Calculated properties

Sn14Cu9 in P-3, no. 147 | the learned potential PET-MAD, at its own relaxed structure and not DFT's | volume in a learned potential, at its own relaxed structure 26.29 Å³ per atom | formation energy in a learned potential, at its own relaxed structures 0.127 eV per atom | energy above rivals in a learned potential, at its own relaxed structures 127 meV per atom
TaN2 in Cmcm, no. 63 | r2SCAN | density 8.35 g/cm³ | energy above competing phases 109 meV/atom | cohesive energy 6.87 eV/atom
Al15GaCu4La5 in I4, no. 79 | r2SCAN | shear modulus 55 GPa | Young's modulus 136 GPa
LiAsF6 in R-3, no. 148 | r2SCAN+rVV10 | density 3.70 g/cm³ | energy above competing phases -141 meV/atom | cohesive energy 3.88 eV/atom
ZnZrN2 in P63mc | AFQMC on cohesion (with the RPA's size correction) | cohesive energy by AFQMC 5.43 eV per atom | share of the cohesive energy that comes from correlation 44 %
Na3ClO6 in P-42m, no. 111 | derived from G0W0@HSE06 | widening of HSE06's gap by G0W0 2.12 eV
Ta2ON2 in Pca21, no. 29 | r2SCAN | calculated band gap 0.60 eV
FeMn2LiO4 in I-42m, no. 121 | r2SCAN+U | shear modulus 32 GPa | Young's modulus 87 GPa
NiFeY3 in C2/m, no. 12, (20-3)-oriented surface, treated as non-magnetic | LDA | work function 2.87 eV
Sn3InSb in Imma, no. 74 | G0W0@HSE06 with spin-orbit coupling | inversion energy by G0W0 (negative if inverted) -4.28 eV | margin of the class by G0W0 0.02 eV | lasting inversion energy by G0W0 -0.02 eV
BiFe2O in I41/amd, no. 141 | r2SCAN | formation energy -0.31 eV per atom
AlGaPtO5 in Cc, no. 9 | r2SCAN | formation energy -1.90 eV per atom
PtBiS3 in C2/m, no. 12 | r2SCAN+rVV10 | volume 22.5 Å³ per atom
LiCa2NiN2 in P42/mnm, double counting: following, bands: r2scan, kelvin: 600 | r2SCAN+DMFT at 600 K | magnetic ions' share of the states at the poorer edge of the gap by DMFT, taken as 0 if there is no gap or a wide band sets it 43 %
Ti6ZnN4 in Cmcm, no. 63 | r2SCAN | shear modulus 128 GPa | Young's modulus 320 GPa
Pd13S2 in P-1, no. 2, (023)-oriented surface | r2SCAN | work function 5.17 eV
Y2O2(O2) in C2/m | r2SCANh | calculated least direct gap 4.44 eV | calculated band gap with spin-orbit coupling 4.06 eV | density 5.40 g/cm³ | energy above competing phases 66 meV/atom
PdMgC in Pmmn, no. 59 | r2SCAN | formation energy -0.13 eV per atom
ordered BiTe0.5Se2.5 in P-1, no. 2 | r2SCAN+rVV10 | calculated least direct gap 0.56 eV
NbOBr2F in Imm2 | HSE06 | calculated band gap 2.39 eV
β-BaB2O4, (11-20)-oriented surface | r2SCAN (remark: perhaps lowered by a distortion) | surface energy 0.70 J/m²
Sc2Si in I4/mcm, no. 140 | r2SCAN | formation energy -0.60 eV per atom
Al3YO6 in Pc, no. 7 | r2SCAN | shear modulus 71.3 GPa | Young's modulus 187 GPa
GaTiSbO6 in P321 | r2SCAN+rVV10 | calculated least direct gap 2.91 eV
Mn2Pd2H in Cmce | r2SCAN | shear modulus 47.1 GPa | Young's modulus 126 GPa
GaCO3F in P21/c, no. 14 | r2SCAN+rVV10 | density 4.23 g/cm³ | energy above competing phases 50 meV/atom | cohesive energy 5.26 eV/atom
Au6AgBa2 in C2/m, no. 12 | r2SCAN | formation energy -0.56 eV per atom
YMn2CmO3Te2 in C222, no. 21 | r2SCANh | largest atomic moment 6.43 μB | magnetisation 0.00 T | lead of parallel spins over the best other order -123 meV per magnetic atom
Cu3VO6 in P-1 | r2SCAN | formation energy -1.29 eV per atom
WY2N4 in Pnma, no. 62 | r2SCAN | net magnetic moment 0.00 μB per atom
α-ZrSb2 | r2SCAN+rVV10 | net magnetic moment 0.00 μB per atom
ScSi in Cmcm, no. 63 | r2SCAN | density 3.14 g/cm³ | energy above competing phases 140 meV/atom | cohesive energy 5.07 eV/atom | states at Fermi level 0.57 per eV per atom [measured: ScSi (CrB type, Cmcm): density = 3.36 g/cm³]